First-principles data

Crystal	Symmetry	Case	experiment	Theory	Remark	Result
TaN	P-62m	-	TaN (phase not stated): formation enthalpy -242.62 kJ/mol (298 K)	PW91	doubtful: it includes the strain energy of another functional's geometry	enthalpy of formation -1.42 eV per atom
Na4H3F	P4/mmm	(110) surface, 12.0 Å film	-	DFT-LDA	-	EA 1.10 eV